First-principles data

| crystal | space group | system | method | remark | calculated band gap [eV] |
|---|---|---|---|---|---|
| Hf3TiSe8 | - | sheet, -0.5% uniaxial strain in its plane, at right angles to a shortest lattice vector | rev-vdW-DF2 | doubtful: the gap is so narrow that the bands may be crossed or inverted | 0.14 |
| TaW₃S₂Se₆ | #6 | - | r²SCAN+rVV10 | - | 0.00 |